Simulation summary

[PBEsol on r²SCAN geometries] Nb4N3 (I4/mmm), silicon diffusion by exchange with a vacancy, Nb-site substitutional–vacancy pair, vacancy also on the Nb site (remark: not checked against measurements; activation energies built on it missed their lab check): migration barrier (within the (001) plane) = 3.96 eV, upper bound on the migration barrier (in all three dimensions) = 4.18 eV, top of the highest hop in which the guest moves (above the lowest guest-vacancy pair) = 2.18 eV
[r²SCAN] diffusion of the Cu self-interstitial along the coincidence interface of Al-terminated θ-CuAl2(001) with N-terminated WC-type TaN(0001), matched at 3:15 surface cells, rotated by 15°, TaN strained by 0.1% and -3.7% (remark: this method missed its lab check; an idealized interface): migration barrier (along [010]) = 1.26 eV, migration barrier (along [-100]) = 1.26 eV, migration barrier in the easiest direction minus the bulk's = 0.52 eV, migration barrier in the easiest direction minus the bulk's, plus the segregation energy = -0.76 eV
[optB86b-vdW on r²SCAN geometries] platinum dialuminide (PtAl2) (Fm-3m), iron diffusion by exchange with a vacancy, Al-site substitutional–vacancy pair, vacancy also on the Al site (remark: not checked against measurements; activation energies built on it missed their lab check): migration barrier (in all three dimensions) = 0.88 eV, top of the highest hop in which the guest moves (above the lowest guest-vacancy pair) = 0.86 eV
[RPBE] diffusion of the pair of substitutional Cl and a vacancy on Al sites along the Σ5 (310)[001] symmetric tilt grain boundary in L12 Al3Sc (remark: not checked against measurements; may depend on the cell's width): migration barrier (along [1-30]) = 2.14 eV, migration barrier in the easiest direction minus the bulk's = -0.09 eV, migration barrier in the easiest direction minus the bulk's, plus the segregation energy = -2.20 eV
[PBEsol on r²SCAN geometries] VN (P-6m2), Al migration by the vacancy mechanism, starting from Al on N's site and a vacancy of N, whose lowest pair has Al moved to V's site (remark: not checked against measurements; a structure wasn't relaxed in its final electronic state; an upper bound; activation energies built on it missed their lab check): migration barrier (within the (001) plane) = 3.02 eV, upper bound on the migration barrier (in all three dimensions) = 3.22 eV, top of the highest hop in which the guest moves (above the lowest guest-vacancy pair) = 1.93 eV
[PBEsol on r²SCAN geometries] titanium(III) nitride (TiN) (Fm-3m), migration of the antimony interstitial (remark: not checked against measurements): migration barrier (in all three dimensions) = 2.80 eV, solution energy at the highest saddle (against bulk Sb) = 17.03 eV, energy of the true interstitial above the lowest form, where it takes a host atom's site = 1.86 eV, migration barrier as a true interstitial, never resting on a host atom's site = 1.16 eV
[RPBE on r²SCAN geometries] zirconium disilicide (ZrSi2) (Cmcm), iron diffusion by exchange with a vacancy, replacing Zr, paired with a vacancy on the Zr sublattice, axis lengths c < a < b (remark: not checked against measurements; activation energies built on it missed their lab check): migration barrier (along [100]) = 3.32 eV, upper bound on the migration barrier (within the (010) plane) = 3.41 eV, upper bound on the migration barrier (in all three dimensions) = 4.81 eV, top of the highest hop in which the guest moves (above the lowest guest-vacancy pair) = 2.18 eV
[r²SCAN] aluminium (Al) (Fm-3m), sodium diffusion by exchange with a vacancy, Al-site substitutional–vacancy pair, vacancy also on the Al site (remark: not checked against measurements): migration barrier (in all three dimensions) = 0.73 eV, top of the highest hop in which the guest moves (above the lowest guest-vacancy pair) = 0.23 eV, solute-vacancy binding energy (positive if they attract) = 0.14 eV
[RPBE on r²SCAN geometries] tantalum(III) nitride (TaN) (P-62m), manganese diffusion by exchange with a vacancy, Ta-site substitutional–vacancy pair, vacancy also on the Ta site (remark: not checked against measurements; activation energies built on it missed their lab check): migration barrier (within the (001) plane) = 3.86 eV, upper bound on the migration barrier (in all three dimensions) = 4.55 eV, top of the highest hop in which the guest moves (above the lowest guest-vacancy pair) = 1.03 eV
[PBEsol on r²SCAN geometries] tantalum(IV) carbide (TaC) (Fm-3m), tin diffusion by exchange with a vacancy, C-site substitutional–vacancy pair, vacancy also on the C site (remark: not checked against measurements; activation energies built on it missed their lab check): migration barrier (in all three dimensions) = 3.34 eV, top of the highest hop in which the guest moves (above the lowest guest-vacancy pair) = 3.19 eV
[PBEsol on r²SCAN geometries] ruthenium monosilicide (RuSi) (Pm-3m), sodium diffusion by exchange with a vacancy, Ru-site substitutional–vacancy pair, vacancy also on the Ru site (remark: not checked against measurements; an upper bound; sensitive to the numerical settings; activation energies built on it missed their lab check): migration barrier (in all three dimensions) = 3.69 eV, top of the highest hop in which the guest moves (above the lowest guest-vacancy pair) = 1.34 eV
[RPBE on r²SCAN geometries] titanium monosilicide (TiSi) (Pnma), iron diffusion by exchange with a vacancy, Ti-site substitution plus Ti vacancy, b < c < a cell convention (remark: not checked against measurements; activation energies built on it missed their lab check): migration barrier (along [010]) = 2.98 eV, upper bound on the migration barrier (in all three dimensions) = 3.41 eV, top of the highest hop in which the guest moves (above the lowest guest-vacancy pair) = 2.27 eV
[PBEsol] diffusion of the pair of substitutional S and a vacancy on Si sites along the coherent interface of C54 TiSi2(001) with O-terminated α-quartz SiO2(0001), coincidence cell of 1:1 surface cells, in-plane misorientation 0.1°, SiO2 slab strained by -2.9% and -3.4%, a axis shortest and c axis longest (remark: the same calculation in r2SCAN missed its lab check; an idealized interface; may depend on the cell's width): migration barrier (along [110]) = 2.14 eV, migration barrier (in the plane, perpendicular to [110]) = 2.14 eV, migration barrier in the easiest direction minus the bulk's = 1.15 eV, migration barrier in the easiest direction minus the bulk's, plus the segregation energy = -1.61 eV
[optB86b-vdW on r²SCAN geometries] Ti2AlC (P63/mmc), Li migration by the interstitial mechanism (remark: not checked against measurements): migration barrier (within the (001) plane) = 0.47 eV, upper bound on the migration barrier (in all three dimensions) = 4.36 eV, solution energy at the highest saddle (against bulk Li) = 1.56 eV
[r²SCAN] diffusion of the interstitial C along the coincidence interface of Al3Sc(111) with N-terminated wurtzite AlN(000-1), domain-matched at 4:13 surface unit cells, 13.9° twist, AlN carrying strains of 3.2% and 3.2% (remark: this method missed its lab check; an idealized interface): migration barrier (along [10-1]) = 1.58 eV, migration barrier (along [-12-1]) = 1.58 eV, migration barrier in the easiest direction minus the bulk's = -0.40 eV, migration barrier in the easiest direction minus the bulk's, plus the segregation energy = -1.72 eV
[r²SCAN] hafnium(IV) carbide (HfC) (Fm-3m), migration of the chromium interstitial (remark: not checked against measurements): migration barrier (in all three dimensions) = 1.50 eV, solution energy at the highest saddle (against bulk Cr) = 8.60 eV